Simulation summary

formula, space group, functional, volume [Å³/atom]
zirconium gallium carbide Zr4GaC2, Cmcm, r2SCAN+rVV10, 16.4